DFT results

formula & space group & case & theory & remark & smallest-magnitude principal component of A(³³S) [MHz] & principal component of A(³³S) with the second-largest magnitude [MHz] & largest-magnitude principal value of the ³³S hyperfine tensor [MHz] \\
\hline
monoclinic HfO2 & P21/c & S on O's site next to Zr on Hf's site, charge +1, spin 1/2, on the O site with 3 Hf at a mean 2.08 Å, about C1 symmetry, nucleus: S with 2 O at 2.35 to 2.58 Å, 3 Hf at 2.43 to 2.78 Å and 1 Zr at 2.89 Å, part of the defect and with the most spin & HSE06 & this charge is never the stable one; the isotropic part lacks core polarization & -30.7 & -31.3 & 145 \\